monoclinic HfO2(001) after fluorination, with 7.6 F atoms/nm² in bridge sites, N atom (bonded to 2 C and Hf; one of 2 alike) of intact adsorbed Hf(NMe2)4, coverage 0.95 per nm² by r2SCAN ΔSCF on r2SCAN+rVV10 geometries (remark: its lab check passed, but had no case like this; one of several forms of this termination; the surface is metastable, as it has a lower form) => binding energy Eb of the nitrogen 1s level with respect to the vacuum level of the surface without adsorbates (calibrated to one measured line) 403.29 eV
β-Si3N4(0001) surface with 6.0 NH2 and 6.0 NH groups per nm², N atom (in a molecule with no bond to the surface; bonded to 2 C and Si; accepting an H bond from N; one of 2 alike) of intact adsorbed SiH2(NEt2)2, coverage 0.67 per nm² by PBEsol ΔSCF on r2SCAN+rVV10 geometries (remark: its lab check passed, but had no case like this) => binding energy Eb of the nitrogen 1s level with respect to the vacuum level of the surface without adsorbates (calibrated to one measured line) 402.85 eV, XPS chemical shift of N 1s from the substrate component 2.30 eV
bare, unpassivated (100) TiN, surface N atom (bonded to 5 Ti, and to Zr of the adsorbate; 0.1 Å above the adsorbate-free surface's top heavy atom) beside the adsorbed product of the step Zr(NMe2)4 → Zr(NMe2)3* + NMe2*, coverage 0.86 per nm² by RPBE ΔSCF on r2SCAN+rVV10 geometries (remark: its lab check passed, but had no case like this; the program warned about the relaxation's electronic state; the product may have lower forms) => BE(N 1s) relative to the Fermi edge with single-line experimental calibration 397.45 eV, XPS chemical shift of N 1s from the substrate component 0.23 eV
amorphous Al2O3 with 7.2 OH per nm², N atom (in C12H33N4Zr; bonded to H, 2 C and Zr; donating an H bond to O) of reacted Zr(NEtMe)4 (turned into C12H33N4Zr (with H from the slab, on O)), coverage 0.45 per nm² by PBEsol ΔSCF on r2SCAN+rVV10 geometries (remark: its lab check passed, but had no case like this; one small patch, and a learned potential made the glass; the surface is metastable, as it has a lower form; other products may be lower) => binding energy Eb of the nitrogen 1s level with respect to the vacuum level of the surface without adsorbates (calibrated to one measured line) 404.65 eV
(101)-oriented α-cristobalite SiO2 with a single-silanol surface concentration of 4.9 × 10¹⁴ cm⁻², N atom (in C9H24N3O3Zr; bonded to 2 C and Zr; one of 3 alike) of the adsorbed product of the step O-Zr(NEtMe)3* + O3 → O-Zr(NEtMe)2(NMeCHMe-OOOH)* (earlier: Zr(NEtMe)4 binds at O-H and loses NEtMe as HNEtMe), coverage 0.61 per nm² by r2SCAN ΔSCF on r2SCAN+rVV10 geometries (remark: its lab check passed, but had no case like this; the product may have lower forms) => binding energy Eb of the nitrogen 1s level with respect to the vacuum level of the surface without adsorbates (calibrated to one measured line) 402.81 eV